With r2SCAN, we obtain for BLiMgN2 [I-4m2, no. 119] a mass per unit volume of 1.85 g/cc, a decomposition energy (negative if stable) of -17 meV atom⁻¹ and an atomisation energy per atom of 4.89 eV per atom. When BLiMgN2 (tetragonal) is measured, the density is 1.81 g/cm³ (X-ray density).
With r²SCAN+rVV10, we obtain for CsO6Ti2Y [P4/mmm, no. 123] a mass per unit volume of 4.52 g/cc, a decomposition energy (negative if stable) of 12 meV atom⁻¹ and an atomisation energy per atom of 6.57 eV per atom.
With r²SCAN+rVV10, we obtain for Ba2AgAsS [P63/mmc] a mass per unit volume of 5.51 g/cc, a decomposition energy (negative if stable) of 5 meV atom⁻¹ and an atomisation energy per atom of 4.29 eV per atom.
With vdW-DF3-opt2, we obtain for ordered Ba2Zr0.75Ti0.25Se0.5S3.5 [P4mm, no. 99] a mass per unit volume of 4.37 g/cc and a decomposition energy (negative if stable) of 29 meV atom⁻¹.